DFT results

| compound | system | theory | remark | result |
|---|---|---|---|---|
| hydroxylated α-cristobalite SiO₂(101) with 4.9 single silanols per nm² | etch step (*O)2(*S)SiF + H(g) → (*O)(*S)SiF• + *OH (H• breaking the Si-O back bond, from the O side; S in place of one of the site's O neighbours), 1.63 nm² cell | r2SCAN+rVV10 | this method missed its lab check on barriers; a lower path may exist; semilocal DFT tends to lower or remove radicals' barriers | ΔE‡ relative to the adsorbed state 1.46 eV; ETS − E_separated reactants 1.37 eV; reverse activation energy 0.65 eV; overall energy barrier (largest energy rise from any state to any later state) 1.46 eV |
| H-covered Si(001)-2×1, strained by +3.0% in its plane | reaction Ge2H6(g) + H* → GeH3* + GeH4(g) (exchange with a surface group; the molecule's Ge atom gives one of its own H atoms to the leaving group, and takes the surface's) at a surface Si atom, 2.51 nm² cell | ωB97M-V//r2SCAN+rVV10 with a CCSD(T) cluster correction | not checked against measurements | transition-state energy relative to the adsorbed state 1.84 eV; ETS − E(separated reactants) 1.32 eV; reverse activation barrier measured from the adsorbed final state 1.71 eV; ΔE‡_overall, largest rise from any state to a subsequent one, desorption step included 1.84 eV |